With r2SCAN+U+rVV10, we obtain for tetragonal Ba3CrO5 in #140 a maximum atomic magnetic moment μ_max of 1.49 Bohr magnetons, a magnetization of 0.00 T and a FM stabilisation energy against the most favourable competing order of -1 meV per magnetic atom.

Calculations on monoclinic Li3(TeO3)(OH) in #11 with r2SCAN+rVV10 yield a magnetization M of 0.0 μ_B/atom.

With r2SCAN+rVV10, we obtain for Tl6SnI10 in R3 a formation enthalpy of -0.6 eV/atom.

Calculations on rhombohedral RbEuS2 in #166 with r2SCAN+rVV10 yield a formation enthalpy of -1.9 eV/atom.